Computed values

(0001) Li7NbO6 surface [R3], outermost layer 3 Li, subsurface 3 O and Li, from the bulk band edges
functional: hybrid DFT (HSE06)
electron affinity: -0.19 eV

double perovskite La2ZnRhO6
functional: DFT (r2SCAN)
energy above hull: 0.0 meV/atom
cohesive energy: 5.69 eV/atom
density: 7.23 g/cm³